r²SCAN ΔSCF on r²SCAN+rVV10 geometries predicts that a surface O atom (bonded to H and Zn; accepting an H bond from O; 0.6 Å above the adsorbate-free surface's top heavy atom) beside reacted B2H6 (rearranged) on hydroxylated (0001) surface of wurtzite ZnO with 5.6 bridging OH groups per nm² (coverage 0.92 per nm²) (remark: its lab check passed, but had no case like this; the slab has an unscreened polarization field; other products may be lower) has a core-hole screening contribution to the O 1s BE shift relative to the substrate signal of 1.41 eV.